{"formula": "amorphous indium zinc oxide with an atomic In:Zn ratio of 1:3", "case": "In atom (bonded to 6 O; 2.56 Å from the defect) at an O vacancy holding two H (charge +2; as one H on metal and a hydroxyl; the missing O was bonded to 1 In and 3 Zn; nearest metals Zn at 2.0 Å, Zn at 2.3 Å, Zn at 2.4 Å, In at 2.4 Å and Zn at 3.2 Å)", "xc": "HSE06 on r2SCAN geometries", "remark": "such values missed their lab check, which had only other elements; a learned potential made the glass", "quadrupole coupling C_Q of ¹¹⁵In [MHz]": -243}
{"formula": "freestanding ZnO thin film with (10-10) orientation and 4 cation layers derived from the wurtzite structure (P63mc)", "case": "adsorbate-free", "xc": "one-shot HSE06 on r2SCAN+rVV10 orbitals and geometries", "remark": "not checked against measurements", "surface energy (mean of both faces) [J/m²]": 1.01, "energy relative to the bulk wurtzite (P63mc) phase [meV per cation]": 264.2}
{"formula": "CdI2-type HfS2", "case": "H dopant on a S site", "xc": "r2SCAN+rVV10 with HSE06 band edges", "remark": "a further charge may be stable; this method missed its lab check", "highest stable charge [e]": 1, "lowest stable charge [e]": 0.00}
{"formula": "Sc-doped wurtzite GaN with Sc on 20.8% of cation sites", "case": "fully relaxed Ga38Sc10N48 supercell, one special quasi-random structure", "xc": "PBEsol", "lattice constant a [Å]": 3.252, "lattice constant c [Å]": 5.204}
{"formula": "reaction [Cu(H2O)4]⁺ + C2O4²⁻ ⇌ [Cu(C2O4)(H2O)]⁻ + 3 H2O in aqueous solution", "case": "ligand, in any protonation state: oxalate", "xc": "ωB97M-V/SMD//B3LYP-D4 with no outer waters", "remark": "this method missed its lab check; the method's mean absolute error on like measurements is 8.1 log units", "log10 of the binding constant at 25 °C": 10.6, "standard Gibbs energy of reaction at 25 °C [kJ/mol]": -60.4}
{"formula": "the reaction Mo((CH3)3CN)2(N(CH3)2)2(g) + 6 H2O2(g) → Mo(s) + 12 CO(g) + 21 H2(g) + 2 N2(g)", "xc": "rev-vdW-DF2", "remark": "this method missed its lab check, putting depositions too far uphill", "electronic reaction energy [eV]": 5.23, "reaction free energy with each gas at 1 bar (200 °C) [eV]": -17.54, "reaction free energy with each gas at 1 bar (300 °C) [eV]": -21.26, "reaction free energy with each gas at 1 bar (400 °C) [eV]": -25.00}
{"formula": "Ru(CH2CHCHCH2)(CO)2 + SiH2Cl2 → RuH(CH2CHCHCH2)(SiHCl2)(CO)2 (gas phase, oxidative addition)", "xc": "r2SCAN-D4//ωB97X-D3(BJ)", "remark": "the same calculation in ωB97M-V missed its lab check on transition metals' reaction enthalpies; a species has a lower, rearranged form; the path may end in a higher isomer of the product", "reaction enthalpy at 298 K [kJ/mol]": -112.9}
{"formula": "gaseous TiF3(OH)", "xc": "PBE0-D3(BJ)", "Ti-F distance (centre to ligand) [Å]": 1.750, "Ti-O distance (centre to ligand) [Å]": 1.766, "intrinsic atomic orbital charge on the central Ti [e]": 1.74, "Bader charge on the central Ti [e]": 2.45}
{"formula": "intrinsic stacking fault parallel to (111) in randomly alloyed cubic (zinc-blende) Cd0.75Mg0.25Te", "case": "segregation not included", "xc": "r2SCAN", "expansion normal to the fault [Å]": 0.014}
{"formula": "wurtzite AlN co-doped with Ca (16.7% of cation sites) and Si (16.7% of cation sites)", "case": "(0001) film, biaxial strain ε = +1%, one quasi-random cation arrangement in an Al32Ca8Si8N48 cell", "xc": "r2SCAN+rVV10", "remark": "not checked against measurements", "lattice constant a [Å]": 3.212, "lattice constant c [Å]": 5.042}
{"formula": "the gas-phase dissociative electron attachment e⁻ + RuO2F2 → RuOF2⁻ + O", "xc": "B2GP-PLYP-D3(BJ)//ωB97X-D3(BJ)", "remark": "not checked against measurements; spin-contaminated", "thermochemical threshold energy at 0 K [eV]": 1.60}
{"formula": "N vacancy near the interface of a Si3N4 layer on the polar faces of Al0.25Ga0.75N", "case": "3.9 Å into the Al0.25Ga0.75N from interface 1, the metal face, (0001), of Al0.25Ga0.75N against Si3N4, total charge +2, reaction: H in the N vacancy → the vacancy + H on a nearby anion", "xc": "HSE06 + transition-state theory with a kT/h prefactor", "remark": "one path at one site in one model; the products have a lower arrangement; not checked against measurements", "log10 of the zero-point-corrected reverse rate per second (at 125 °C)": 4.0, "log10 of the zero-point-corrected reverse rate per second (at 400 °C)": 7.9}
{"formula": "amorphous Si3N4 film surface with NH2 and NH site densities of 4.3 and 4.3 nm⁻², respectively", "case": "MoO2Cl2 adsorbed on a full inhibitor layer of pivalic acid (bound by tBuCOOH + NH2* → C5H9O2* + NH3; 3.4 per nm²), surface cell area 1.16 nm²", "xc": "optB88-vdW//r2SCAN+rVV10", "remark": "not checked against measurements; one patch of a glass that a learned potential made; the slab has a lower form", "molecular adsorption energy (negative if bound) [eV]": -0.42}
{"formula": "Si2Cl6 adsorbed on bare NiAl(110)", "case": "coverage 1.08 per nm², reacted: split into Si2Cl5 (on Ni) and Cl (on Al and Ni), 1 Si-Cl bond opened", "xc": "vdW-DF2", "remark": "the same calculation in r2SCAN+rVV10 missed its lab check; other products may be lower", "reactive adsorption energy from the gas (negative if exothermic) [eV]": -0.98}
{"formula": "wurtzite AlN", "sg": "P63mc, #186", "case": "Sb dopant on a N site, lowest-energy structure taken separately for each charge", "xc": "DD-r2SCAN", "remark": "not checked against measurements", "transition level above valence band (+1/0) [eV]": 2.52, "pressure coefficient of the transition level's height above the valence band (+1/0) [meV/GPa]": 11, "pressure coefficient of the transition level's depth below the conduction band (+1/0) [meV/GPa]": 33}
{"formula": "a free-standing (001) film of 6 cation layers cut from monoclinic (P21/c) HfO2", "case": "with 1 NH3 taken up on each face per 26 Å² cell", "xc": "r2SCAN+rVV10", "remark": "not checked against measurements; sensitive to the arrangement of H", "change from the bulk in the spacing between cation layers 1 and 2 (counted from the face with the higher vacuum level) [%]": 0.4, "change from the bulk in the spacing between cation layers 2 and 3 (counted from the face with the higher vacuum level) [%]": 0.2, "change from the bulk in the spacing between cation layers 3 and 4 (counted from the face with the higher vacuum level) [%]": 0.2, "change from the bulk in the spacing between cation layers 4 and 5 (counted from the face with the higher vacuum level) [%]": 0.1, "change from the bulk in the spacing between cation layers 5 and 6 (counted from the face with the higher vacuum level) [%]": -0.5}
{"formula": "diamond-cubic Ge", "sg": "Fd-3m, #227", "case": "Se on a lattice site, neutral, defect concentration 1 × 10²⁰ cm⁻³", "xc": "HSE06 (partly with r2SCAN force constants) + T-matrix and Boltzmann transport", "remark": "the same calculation in r2SCAN missed its lab check; rough, as its electronic state depends on the k-points; the force constants are rough", "lattice thermal conductivity at 300 K (free paths limited by boundaries to 20 nm) [W/(m K)]": 6.92, "lattice thermal conductivity at 300 K (free paths limited by boundaries to 100 nm) [W/(m K)]": 12.9, "lattice thermal conductivity at 300 K (free paths limited by boundaries to 1000 nm) [W/(m K)]": 20.6}
{"formula": "molecular O2 interstitial defect in amorphous GaZnO (Ga/Zn = 1/5)", "case": "cavity-adjacent site, triplet η¹-O2 on Zn when q = 0, r(Zn–O) = 2.40 Å, terminal O not metal-coordinated, E_C − E_F = 0, relative to O2(g)", "xc": "r2SCAN", "remark": "a learned potential made the glass; not checked against measurements, and a related check on crystals missed; without dispersion; one site in one model", "formation energy (charge 0) [eV]": 0.38, "formation energy (charge -1) [eV]": -0.40, "formation energy (charge -2) [eV]": -0.86}
{"formula": "copper (111) surface with adsorbed AlCl", "case": "supercell area of 0.9 nm²", "xc": "rev-vdW-DF2", "remark": "not checked against measurements; the surface itself rearranges; at best metastable in rev-vdW-DF2", "mean adsorption energy per adsorbate (negative if bound) (13.3 per nm²) [eV]": -1.71}
{"formula": "Lu-doped wurtzite GaN with Lu on 33.3% of cation sites", "case": "cell relaxed to zero stress, single Ga32Lu16N48 SQS, lowest-energy polarization inversion path found with no imposed uniformity, 48 f.u.", "xc": "HSE06 on r2SCAN+rVV10 geometries", "remark": "not checked against measurements", "switching barrier [meV per formula unit]": 62.9}
{"formula": "α-cristobalite SiO2(101) surface with 4.9 single silanol groups per nm²", "case": "band of the C-O stretch of CO bonded to Mo (the lower in wavenumber of 2 such; 4 modes per cell) at the reacting site after the step Mo(CO)6 → Mo(CO)5* + CO, 1.6 nm² surface cell", "xc": "r2SCAN+rVV10", "remark": "such values missed their lab check in r2SCAN+rVV10; the product may have lower forms", "harmonic wavenumber (intensity-weighted mean) [cm-1]": 1995, "harmonic wavenumber with D in place of H [cm-1]": 1995}
{"formula": "ceria (CeO2)", "sg": "Fm-3m, #225", "case": "As interstitial defect, Δμ_i = 0 for all elements, relative to the elemental phases", "xc": "rev-vdW-DF2 with HSE06 band edges", "remark": "a lower state may be missing; not checked against measurements", "formation energy with Fermi level in mid gap [eV]": 2.57, "most stable charge with Fermi level in mid gap [e]": 3}
{"formula": "CO adsorbed on θ-TaN(0001) whose next N layer is fully replaced by NH", "case": "non-dissociative adsorption, θ = 1.12 nm⁻²", "xc": "vdW-DF2", "remark": "an idealized termination; a bond of the surface opens", "shortest bond from adsorbate C to surface N [Å]": 1.22}
{"formula": "ZrO2:Si (Pca2₁, Si on 6.25% of cation sites)", "case": "(111) layer under equibiaxial strain of 0%, one Zr30Si2O64 special quasi-random cell, domain-wall-free switching with interchange of spacer and polar sublayers", "xc": "r2SCAN+rVV10", "mean travel of the anions relative to the cations [Å]": 0.437, "effective charge of an anion over its travel [e]": -1.96}